First-principles data

Task: estimate the PBEsol+DMFT result for monoclinic NiCo<sub>2</sub>Ba<sub>6</sub>Ge<sub>3</sub> (Cm, #8).
Answer: largest long-lived d-shell local moment in the paramagnetic state 0.462 μ_B, max. d-shell μ<sub>inst</sub> 1.423 μ_B and ratio of the quasiparticle effective mass to the band mass 1.343

Task: estimate the PBEsol+DMFT result for orthorhombic Sn<sub>2</sub>GaMn<sub>6</sub>Si<sub>3</sub> (Cmmm, #65) (at p = 4 GPa).
Answer: largest long-lived d-shell local moment in the paramagnetic state 1.132 μ_B, max. d-shell μ<sub>inst</sub> 2.192 μ_B and ratio of the quasiparticle effective mass to the band mass 2.115

Q: What does PBEsol+DMFT give for tetragonal V<sub>2</sub>Ta<sub>2</sub>Si<sub>4</sub>SbP<sub>3</sub> (I4mm, #107)?
A: The largest long-lived d-shell local moment in the paramagnetic state is 0.114 μ_B, the max. d-shell μ<sub>inst</sub> is 1.801 μ_B and the ratio of the quasiparticle effective mass to the band mass is 1.101.

Q: What does PBEsol+DMFT give for rhombohedral niobium phosphide (NbP) (R3m, #160)?
A: The largest long-lived d-shell local moment in the paramagnetic state is 0.175 μ_B, the max. d-shell μ<sub>inst</sub> is 1.744 μ_B and the ratio of the quasiparticle effective mass to the band mass is 1.121.

Task: estimate the PBEsol+DMFT result for TiCo2Ge (Fm-3m) (+2% biaxial strain in the (110) plane).
Answer: largest long-lived d-shell local moment in the paramagnetic state 0.520 μ_B, max. d-shell μ<sub>inst</sub> 1.574 μ_B and ratio of the quasiparticle effective mass to the band mass 1.963

Task: estimate the PBEsol+DMFT result for cubic MoKCs<sub>2</sub>F<sub>6</sub> (Fm-3m, #225).
Answer: largest long-lived d-shell local moment in the paramagnetic state 2.858 μ_B and max. d-shell μ<sub>inst</sub> 2.952 μ_B

Task: estimate the PBEsol+DMFT result for rhombohedral PbNi<sub>5</sub> (R32, #155) (using the Pd<sub>5</sub>Pb cell parameters).
Answer: largest long-lived d-shell local moment in the paramagnetic state 0.532 μ_B, max. d-shell μ<sub>inst</sub> 1.036 μ_B and ratio of the quasiparticle effective mass to the band mass 3.285

Task: estimate the PBEsol+DMFT result for zinc-blende cupric oxide.
Answer: largest long-lived d-shell local moment in the paramagnetic state 0.935 μ_B and max. d-shell μ<sub>inst</sub> 0.972 μ_B

Task: estimate the PBEsol+DMFT result for orthorhombic Cr<sub>4</sub>N (Cmmm, #65) (at p = 5 GPa).
Answer: largest long-lived d-shell local moment in the paramagnetic state 0.475 μ_B, max. d-shell μ<sub>inst</sub> 2.097 μ_B and ratio of the quasiparticle effective mass to the band mass 1.481

Task: estimate the PBEsol+DMFT result for trigonal Ti<sub>5</sub>ZrN<sub>6</sub> (P-3m1, #164).
Answer: largest long-lived d-shell local moment in the paramagnetic state 0.085 μ_B, max. d-shell μ<sub>inst</sub> 1.423 μ_B and ratio of the quasiparticle effective mass to the band mass 1.161

Q: What does PBEsol+DMFT give for tetragonal Al<sub>3</sub>ZnNi<sub>4</sub> (P4/mmm, #123)?
A: The largest long-lived d-shell local moment in the paramagnetic state is 0.055 μ_B, the max. d-shell μ<sub>inst</sub> is 0.942 μ_B and the ratio of the quasiparticle effective mass to the band mass is 1.186.

Task: estimate the PBEsol+DMFT result for cubic NiCuP (F-43m, #216).
Answer: largest long-lived d-shell local moment in the paramagnetic state 0.075 μ_B, max. d-shell μ<sub>inst</sub> 0.995 μ_B and ratio of the quasiparticle effective mass to the band mass 1.241

Q: What does PBEsol+DMFT give for orthorhombic RhMn (Pmma, #51)?
A: The largest long-lived d-shell local moment in the paramagnetic state is 2.427 μ_B and the max. d-shell μ<sub>inst</sub> is 3.011 μ_B.

Task: estimate the PBEsol+DMFT result for trigonal MoTiS<sub>3</sub>Se (P3m1, #156) (uniaxial strain ∥ [11-20]: +0.75%).
Answer: largest long-lived d-shell local moment in the paramagnetic state 0.063 μ_B, max. d-shell μ<sub>inst</sub> 1.752 μ_B and ratio of the quasiparticle effective mass to the band mass 1.093

Task: estimate the PBEsol+DMFT result for monoclinic W<sub>2</sub>Nb<sub>2</sub>CN<sub>3</sub> (Pm, #6).
Answer: largest long-lived d-shell local moment in the paramagnetic state 0.074 μ_B, max. d-shell μ<sub>inst</sub> 1.599 μ_B and ratio of the quasiparticle effective mass to the band mass 1.030

Q: What does PBEsol+DMFT give for orthorhombic TiAuAgCs<sub>2</sub>S<sub>4</sub> (C222, #21)?
A: The largest long-lived d-shell local moment in the paramagnetic state is 0.000 μ_B and the max. d-shell μ<sub>inst</sub> is 1.494 μ_B.

Task: estimate the PBEsol+DMFT result for hexagonal Rh<sub>3</sub>W (P6<sub>3</sub>/mmc, #194).
Answer: largest long-lived d-shell local moment in the paramagnetic state 0.085 μ_B, max. d-shell μ<sub>inst</sub> 1.277 μ_B and ratio of the quasiparticle effective mass to the band mass 1.146

Q: What does PBEsol+DMFT give for orthorhombic Rh<sub>2</sub>BaGeP (Fmm2, #42)?
A: The largest long-lived d-shell local moment in the paramagnetic state is 0.041 μ_B, the max. d-shell μ<sub>inst</sub> is 1.189 μ_B and the ratio of the quasiparticle effective mass to the band mass is 1.043.

Task: estimate the PBEsol+DMFT result for hexagonal RhLaGe (P-6m2, #187).
Answer: largest long-lived d-shell local moment in the paramagnetic state 0.052 μ_B, max. d-shell μ<sub>inst</sub> 1.184 μ_B and ratio of the quasiparticle effective mass to the band mass 1.054

Q: What does PBEsol+DMFT give for rhombohedral calcium titanate (CaTiO<sub>3</sub>) (R-3, #148)?
A: The largest long-lived d-shell local moment in the paramagnetic state is 0.000 μ_B and the max. d-shell μ<sub>inst</sub> is 1.163 μ_B.

Q: What does PBEsol+DMFT give for YRhPb (P4/nmm)?
A: The largest long-lived d-shell local moment in the paramagnetic state is 0.074 μ_B, the max. d-shell μ<sub>inst</sub> is 1.206 μ_B and the ratio of the quasiparticle effective mass to the band mass is 1.060.

Task: estimate the PBEsol+DMFT result for rhombohedral Ni<sub>3</sub>Co (R-3m, #166).
Answer: largest long-lived d-shell local moment in the paramagnetic state 0.984 μ_B, max. d-shell μ<sub>inst</sub> 1.672 μ_B and ratio of the quasiparticle effective mass to the band mass 2.321

Task: estimate the PBEsol+DMFT result for NiCu3Ga2 (P-3m1).
Answer: largest long-lived d-shell local moment in the paramagnetic state 0.272 μ_B, max. d-shell μ<sub>inst</sub> 1.025 μ_B and ratio of the quasiparticle effective mass to the band mass 1.631

Q: What does PBEsol+DMFT give for half-Heusler IrTiAs (at p = 8 GPa)?
A: The largest long-lived d-shell local moment in the paramagnetic state is 0.000 μ_B and the max. d-shell μ<sub>inst</sub> is 1.540 μ_B.